First-principles data

uncovered (0001) face of ruthenium, surface Ru atom (bonded to 9 Ru, and to Ru of the adsorbate; level with the adsorbate-free surface's top heavy atom; one of 2 alike) beside intact adsorbed RuCp2, surface coverage 0.99 nm⁻² / r2SCAN+rVV10 (remark: partly dissociated, with a bond stretched by over 18%) / lower end of the Ru–Ru bond-length range: 2.55 Å / longest Ru–Ru bond length: 2.86 Å / Ru–Ru bond distance to the adsorbed species: 2.61 Å